We ran DFT (r2SCAN) on K2Sb4O11 (space group C2/m) and found that its splitting of the top two valence bands is 0.00 eV.

When F1 Na5 Nd4 O16 Si4 (space group I-4) is calculated with DFT (r2SCAN), the splitting of the top two valence bands is 0.00 eV.

We ran r2SCAN+rVV10 on K2Ni(C4O2S2)2·2H2O (space group P21/c) and found that its splitting of the top two valence bands is 0.00 eV.

When Ca3 O1 Se2 (space group C2/c) is calculated with DFT (r2SCAN), the splitting of the top two valence bands is 0.00 eV.